First-principles data

Calculations on Cd3MgO8Sn2 [Pm] (-2% isotropic strain within the (100) plane) with DFT-PBEsol yield a mean electron mass of 0.18 electron masses.